Formula	Symmetry	Method	Shear modulus [GPa]	Young's modulus [GPa]	lab value
intermetallic Ca2MnIr3	#166	r2SCAN meta-GGA	53	141	-
intermetallic ZrAu	#123	r²SCAN+rVV10	43	116	-
intermetallic LaMg3Ag2	#191	r²SCAN+rVV10	21	57	-
Ba3Si6O9N4	P3	r2SCAN meta-GGA	57	143	-
K3BN2	#14	r2SCAN meta-GGA	12	32	-
Li2NiO2	Immm	r²SCAN+U	57	146	-
intermetallic Re7Co3	#4	r2SCAN meta-GGA	120	321	-
FeB-type titanium monoboride	-	r2SCAN meta-GGA	202	462	Young's modulus = 371 GPa